Computed values

* zinc-blende InP, C-Cd pair (C_P–Cd_In), charge -1, spin 1/2, about C3v symmetry, nucleus: In with 4 P at 2.55 to 2.57 Å, 6.57 Å from the atom with the most spin, mean of 3 alike: HSE (remark: the isotropic part lacks core polarization) principal ¹¹⁵In hyperfine value (smallest in size) 6.18 MHz, principal ¹¹⁵In hyperfine value (middle in size) 6.58 MHz, principal ¹¹⁵In hyperfine value (largest in size) 16.4 MHz
* bixbyite In2O3 (space group Ia-3), Ga-N pair (Ga_In–N_O), charge +3, spin 1, on the In site with 6 O at a mean 2.19 Å, about C1 symmetry, nucleus: In with 6 O at 2.09 to 2.48 Å, 3.36 Å from the atom with the most spin: HSE (remark: the ground state is unsure; the isotropic part lacks core polarization) principal ¹¹⁵In hyperfine value (smallest in size) -0.53 MHz, principal ¹¹⁵In hyperfine value (middle in size) -1.18 MHz, principal ¹¹⁵In hyperfine value (largest in size) 7.44 MHz